DFT results

Task: estimate the rev-vdW-DF2 result for Nb(CH₃)₃Cl₂ on CH₃-covered, Si-terminated NbSi₂(10-12) (CH₃ coverage 6.5 nm⁻²) (lateral cell area: 1.53 nm²) (remark: the surface itself rearranges; may include a further rebuilding of the surface).
Answer: d_max(Nb-C) within the adsorbate 2.16 angstrom and d_max(Nb-Cl) within the adsorbate 2.36 angstrom